DFT results

According to r²SCAN on HSE06 geometries, the Rh(In) defect in cubic In2O3 (charge +1, spin 1/2, on the In site with 6 O at a mean 2.18 Å, about Ci symmetry, nucleus: In with 6 O at 2.13 to 2.27 Å, 3.34 Å from the atom with the most spin, mean of 2 alike) has a NQCC of ¹¹⁵In of 150 MHz and a ∫(ρ↑ − ρ↓) dV over the atom's Voronoi cell of -0.001 electrons.